formula & space group & system & method & result \\
\hline
NiAl & Pm$\bar{3}$m, No. 221 & under a constant hydrostatic tension of 2 GPa, in tension along [100], other stresses relaxed, stress and strain counted from the hydrostatic state & DFT-r2SCAN & strain enthalpy at 15% tensile strain 54.7 meV per atom; strain enthalpy at 17.5% tensile strain 70.4 meV per atom; strain enthalpy at 20% tensile strain 87.6 meV per atom; strain enthalpy at 22.5% tensile strain 106.5 meV per atom; strain enthalpy at 25% tensile strain 127.1 meV per atom; strain enthalpy at 27.5% tensile strain 150.6 meV per atom \\
InAs & F$\bar{4}$3m, No. 216 & under a constant hydrostatic tension of 2 GPa, in shear on (111) along [11-2], other stresses relaxed, stress and strain counted from the hydrostatic state & DFT-r2SCAN & enthalpy per atom relative to the unsheared state at a shear strain of 21% 74.2 meV per atom; enthalpy per atom relative to the unsheared state at a shear strain of 24.5% 97.0 meV per atom; enthalpy per atom relative to the unsheared state at a shear strain of 28% 121.7 meV per atom; enthalpy per atom relative to the unsheared state at a shear strain of 31.5% 147.8 meV per atom; enthalpy per atom relative to the unsheared state at a shear strain of 35% 175.0 meV per atom; enthalpy per atom relative to the unsheared state at a shear strain of 38.5% 203.2 meV per atom \\